* Mg₃Au₂In₄ [C2/m]: HSE06 density of states within about 0.4 eV of the Fermi level 0.263 states/eV per atom